DFT results

hafnon (HfSiO4), F incorporated on the O sublattice (F(O)), charge +1, atom: O with 1 Si at 1.59 Å and 2 Hf at 2.17 to 2.26 Å, 2.4 Å from the defect; r2SCAN ΔSCF (remark: such values missed their lab check); O 1s core-level shift (CLS) referenced to the ideal bulk crystal: 0.87 eV; initial-state contribution to the O 1s core-level shift relative to the perfect crystal: 0.75 eV; final-state contribution to the O 1s core-level shift relative to the perfect crystal: 0.12 eV
Au (space group Fm-3m), Cu on Au's site; PBEsol + defect scattering theory (remark: spin-orbit coupling would change it); residual resistivity increase per at.% of defects, dilute limit: 0.262 μΩ cm per at.%
heavily doped GaAs (F-43m) with 3.12% substitution of Ga by Mg ([Mg] = 6.9×10²⁰ cm⁻³), neutral dopants arranged periodically, fixed undoped r2SCAN cell, without spin-orbit interaction; TASK on r2SCAN geometries (remark: the same calculation in HSE06 missed its lab check); theoretical band gap change of the undoped host at the same hole concentration in a jellium background: 0.009 eV; upward shift of the absorption onset energy (pristine host, same hole density, uniform neutralising background): 0.429 eV; optical effective mass m*_opt of the dopant-free host with as many holes and a uniform neutralizing background: 0.402 m_e; unscreened plasma energy of the undoped host at the same hole concentration with a jellium background: 1.54 eV
gas-phase reaction WCl6 → WCl5 + Cl; optB88-vdW//PBE0-D3(BJ) (remark: spin-orbit coupling is treated only roughly); enthalpy change for the reaction at 298 K: 254.7 kJ/mol
gaseous Os(OH)4, name: tetrahydroxoosmium; B2GP-PLYP-D3(BJ)//ωB97X-D3(BJ) (remark: a ground state's spin is unsure); ΔE_elec(singlet − triplet): 0.00 eV; quintet-state electronic energy with respect to the triplet state: 0.14 eV
bare W(110), reaction HfCp(NMe2)3 → Hf(C5H5)(NMe2)2* + NMe2* (HfCp(NMe2)3 = (cyclopentadienyl)tris(dimethylamido)hafnium) at a full inhibitor layer of N,N-dimethylaniline (bound by PhNMe2 → C8H10N* + ½ H2; 2.0 per nm²), 1.48 nm² cell, gas at 10 Pa; transition-state theory on r2SCAN+rVV10 (remark: not checked against measurements; from a constrained structure, not a true saddle; the final products' energy is unknown; with estimated vibrations); base-10 logarithm of the per-site net rate in s⁻¹ at 150 °C, assuming no competing reactions: -75.7; base-10 logarithm of the per-site net rate in s⁻¹ at 250 °C, assuming no competing reactions: -62.6; base-10 logarithm of the per-site net rate in s⁻¹ at 350 °C, assuming no competing reactions: -53.7
Ti2CdC MAX phase, at the r2SCAN equilibrium geometry; PBEsol; specific Sharvin conductance, (0001) plane: 0.244 ×10¹⁵ S/m²; specific Sharvin conductance, (10-10) plane: 0.651 ×10¹⁵ S/m²; specific Sharvin conductance, (11-20) plane: 0.630 ×10¹⁵ S/m²; specific Sharvin conductance, (10-11) plane: 0.643 ×10¹⁵ S/m²
Si, C-Pt pair (C(i)–Pt(Si)), charge +1, Cs symmetry, local vibrational mode: the highest of 2; RPBE at r2SCAN's lattice; harmonic vibrational frequency (64-site supercell, single k-point): 983 cm-1